First-principles data

When the (N$_\text{O}$–V$_\text{Ga}$) defect complex in beta-Ga$_{2}$O$_{3}$ (ground-state configuration in each charge state) is calculated with DFT-HSE06 (remark: its two charges lie on unlike sites or axes; not checked against measurements), the transition level above valence band (+4/+3) is 1.76 eV. When the point defect Si$_\text{Ge}$ in diamond-cubic Ge (space group Fd$\bar{3}$m) (at the measured lattice, charge 0, atom: Ge with 1 Si at 2.41 Å and 3 Ge at 2.45 Å, 2.4 Å from the defect) is calculated with DFT-r2SCAN, the Bader charge of Ge (ground state) is -0.09 e and the change in the Bader charge of Ge (from the perfect crystal) is -0.09 e. When polar orthorhombic (Pca21) ZrO2 with Sc on 6.25% of the cation sites and Nb on 6.25% of the cation sites (stress-free, one quasi-random Zr28Sc2Nb2O64 cell, lowest unconstrained path found for polarization reversal in 32 formula units) is calculated with r2SCAN+rVV10, the volume per cation site (at the transition state) is 33.77 Å³ and the theoretical band gap (at the transition state) is 3.74 eV. When Ba on Ga's site in wurtzite GaN (space group P63mc) (charge -1) is calculated with DFT-PBEsol (remark: from a small supercell, whose images affect the defect strongly), the distance from Ba to N (the 3 nearest N) is 2.39 Å, the stretching force constant between Ba and N (the 3 nearest N) is 7.8 eV/Å², the distance from Ba to N (the 4th nearest N) is 2.46 Å and the stretching force constant between Ba and N (the 4th nearest N) is 6.2 eV/Å². When SiI$_{2}$ on the mixed silicon/titanium-terminated Ti$_{5}$Si$_{3}$ (0001) surface is calculated with rev-vdW-DF2 (remark: this method missed its lab check; the program warned about an electronic state; some starts fell apart, so it may be short-lived), the adsorption energy (negative if bound) is -3.95 eV and the formation energy (against HI(g), SiH4(g) and H2(g)) is -4.04 eV. We ran DLPNO-CCSD(T)/CBS//B3LYP-D4 plus ωB97M-V/SMD solvation with no outer waters on the aqueous equilibrium [NbO(OH)4(H2O)]⁻ + C2H2O4 ⇌ [NbO(C2O4)(OH)2(H2O)]⁻ + 2 H2O (ligand, in any protonation state: oxalate) (remark: not checked against measurements, and ωB97M-V/SMD's mean absolute error on binding constants is 8.1 log units) and found that its log10 of the equilibrium constant at 25 °C is 20.3. When Ni$_{2}$Ga$_{3}$ intermetallic (space group P$\bar{3}$m1) is calculated with PBEsol + Boltzmann transport (remark: the same calculation in r2SCAN missed its lab check), the electron mean free path at 295 K, as ρλ over the phonon-limited resistivity (along a) is 17.8 nm, the electron mean free path at 295 K, as ρλ over the phonon-limited resistivity (along c) is 19.2 nm, the current-weighted electron mean free path at 295 K (along a) is 19.0 nm and the current-weighted electron mean free path at 295 K (along c) is 20.7 nm. We ran r2SCAN+rVV10 on initially bare Ru(10-10), after adsorbing 6.5 O per nm² (0.92 nm² cell) (remark: from a provisional projection; r2SCAN+rVV10's magnetism here may be an artefact) and found that its mean O-Ru ICOHP (added O bonded to 3 Ru) is -3.38 eV and its mean O-Ru bond order ICOBI (added O bonded to 3 Ru) is 0.47. When a shorted capacitor of wurtzite AlN (0001) between B-ended ZrB2(0001) electrodes (8 cation planes thick, AlB2-type ZrB2 strained to fit the film, abrupt single-domain model) is calculated with PBEsol with a finer k-mesh on r2SCAN+rVV10 geometries (remark: the same calculation in HSE06 missed its lab check), the electron barrier (interface that the polarization points away from) is 1.71 eV, the electron barrier (interface that the polarization points toward) is 3.10 eV, the hole barrier (interface that the polarization points away from) is 2.55 eV and the hole barrier (interface that the polarization points toward) is 1.17 eV. When As-doped 2H-WS$_{2}$ (P63/mmc) with 1.56% of S sites substituted (5.7×10²⁰ cm⁻³) (layered bulk, neutral dopants in a periodic supercell, undoped r2SCAN+rVV10 lattice parameters, without SOC) is calculated with TASK on r2SCAN+rVV10 geometries (remark: not checked against measurements), the dopant scattering potential for holes (rms matrix element times cell volume, between states 0.57 Å⁻¹ apart and 0.52 eV from the band edge) is 62 eV Å³. When the reaction CH$_{3}$CHNHCH$_{3}$(a) → CH$_{3}$CNHCH$_{3}$(a) + H(a) on δ-Ni$_{2}$Si(100), Ni termination, b < a < c axis convention is calculated with r2SCAN+rVV10//rev-vdW-DF2 (remark: not checked against measurements), the reaction energy (each species adsorbed separately) is 0.33 eV. We ran r2SCAN+rVV10 on a wurtzite-structured Al$_{0.75}$Sc$_{0.25}$N(0001) thin film with titanium-terminated TiB$_{2}$(0001) top and bottom electrodes shorted together (8 cation planes thick, ordered alloy with zigzag chains of the rarer cation, AlB2-type TiB2 strained to fit the film, abrupt single-domain model, at the interface that the polarization points toward) (remark: not checked against measurements; the electrode is strained by up to 6.8%) and found that its areal density of contacts from the film's Sc to the electrode's Ti is 8.4 per nm², its shortest length of contacts from the film's Sc to the electrode's Ti is 3.04 Å and its mean length of contacts from the film's Sc to the electrode's Ti is 3.05 Å.